Simulation summary

compound & symmetry & case & method & remark & calculated band gap [eV] \\
\hline
Ag2CdGeSe2Te2 & C2 & +1% uniaxial strain along [010] & r²SCAN+SOC & doubtful: the gap is so narrow that the bands may be crossed or inverted & 0.14 \\
RbMgH$_{2}$F & P4/mmm, no. 123 & - & PBEsol+D4 & - & 2.58 \\
NbPt$_{2}$S$_{5}$Se & P3m1, no. 156 & - & TM & - & 0.00 \\
RaMgAsH & P3m1 & - & HSE06 & - & 2.55 \\